Y2STeSe (Cm) was studied in DFT (LDA) (remark: doubtful: it includes the strain energy of another functional's geometry), where its energy of mixing from Y2SSe2 and Y2STe2 in the R3m structure equals 13.82 meV/atom.